Formula & Symmetry & Method & Inverse screening length μ [Å⁻¹] \\
\hline
monoclinic NbXeF$_{7}$ & P2$_{1}$/c & a fit to the RPA's screening (on r2SCAN's bands) & 1.30 \\
Sc3Ge6SbTe12 & P-1 & a fit to the RPA's screening (on r2SCAN's bands) & 1.19 \\
monoclinic ordered Ba$_{2.5}$Sr$_{0.5}$MgSi$_{2}$O$_{8}$ & C2 & a fit to the RPA's screening (on r2SCAN's bands) & 1.41 \\
monoclinic Si$_{3}$CO$_{4}$ & C2/c & a fit to the RPA's screening (on r2SCAN's bands) & 1.33 \\
ZnBeGe2N4 & I-4 & a fit to the RPA's screening (on r2SCAN's bands) & 1.45 \\
Ac2MgHfTe6 & P21/c & a fit to the RPA's screening (on r2SCAN's bands) & 1.20 \\
orthorhombic Cd$_{6}$ZnS$_{7}$HCl & Pmn2$_{1}$ & a fit to the RPA's screening (on r2SCAN's bands) & 1.22 \\
triclinic ordered K$_{1.2}$Li$_{0.8}$BaMgH$_{6}$ & P1 & a fit to the RPA's screening (on r2SCAN's bands) & 1.19 \\